Crystal, Symmetry, Case, Theory, Remark, Result
cubic MgYCu₂, "Fm-3m, no. 225", -, DFT-PBEsol, -, bulk modulus K 78 GPa
tetragonal Ca₅Pd₄Ag, "P4/mmm, no. 123", "(101) slab, film thickness 13.7 Å", GAM, doubtful: it includes the strain energy of another functional's geometry, surface energy 1.12 J/m^2
GaS, R-3m, "Ta substituting for Ga, 1 in 14", DFT-PBEsol, doubtful: it includes the strain energy of another functional's geometry, substitution energy 2.43 eV
Ca3Ga2Ge2, Immm, "(100) surface, 10.1 Å film", DFT-r2SCAN, -, vacuum work function 3.79 eV
orthorhombic CsKC₂, "Pnma, no. 62", "(010) slab, film thickness 14.6 Å", DFT (LDA), -, VBM depth below vacuum 3.61 eV
CdAl4Sb4S, R3m, "Se substituting for Sb (site 3 of 4), 1 in 16", MGGAC, "doubtful: the moment doesn't fit the electron count, so bands are partly filled on this k-mesh", total spin moment m_s of the cell 0.668 μB; maximum atom-resolved spin moment 0.026 μB
HfTiGe, P4/nmm, "Zr substituting for Hf, 1 in 8", r2SCAN+SOC, -, N(E) within ~0.4 eV of E_F 0.729 states/eV per atom
stibnite (Sb₂S₃), -, "isolated sheet, 1L", rev-vdW-DF2, -, electron affinity 4.45 eV
RhPdZnAl, P4mm, "(110) surface, 8.5 Å film", DFT-r2SCAN, -, surface energy 1.67 J/m^2
tetragonal TaNbCo₅Ni, "P4/mmm, no. 123", "neutral V(Co) (next to 8 Co and 4 Nb), supercell of 32 atoms", r2SCAN+rVV10, "doubtful: the cells may be in different spin or electronic states, so their differences needn't come from the stated change", N(E) within ~0.4 eV of E_F 0.514 states/eV per atom; total spin moment m_s of the cell 9.395 μB
hexagonal Zr₆GaBi₂, "P-62m, no. 189", "(10-10) slab, film thickness 19.9 Å", optPBE-vdW, doubtful: it includes the strain energy of another functional's geometry, surface energy 1.40 J/m^2
monoclinic Mg₂C₃, "C2/m, no. 12", "(010) slab, film thickness 9.3 Å", DFT (LDA), doubtful: it includes the strain energy of another functional's geometry, surface energy 0.90 J/m^2
rhombohedral CdCN₂, "R-3m, no. 166", "B(C), site fraction 1/16", DFT-PBEsol, -, calculated largest gap near E_F 2.239 eV; calculated energy gap between occupied and unoccupied states 0.000 eV
trigonal TlMnAsI₆, "P312, no. 149", "(11-20) slab, film thickness 11.0 Å", DFT-PBEsol, -, VBM depth below vacuum 5.38 eV
orthorhombic CaIrO₃, "Cmcm, no. 63", -, DFT-r2SCAN, doubtful, N(E) within ~0.2 eV of E_F 0.298 states/eV per atom; maximum atom-resolved spin moment 0.602 μB
orthorhombic MgTi₄N₅, "Immm, no. 71", -, SevenNet-l3i5 (machine-learned potential), -, Voigt–Reuss–Hill shear modulus 153.1 GPa; VRH Young's modulus 386.8 GPa; Voigt-Reuss-Hill Poisson ratio ν_VRH 0.263; polycrystalline longitudinal elastic wave velocity v_l 9.849 km s⁻¹; S-wave velocity of the polycrystalline material 5.585 km s⁻¹; Debye temperature from elastic constants 867.8 K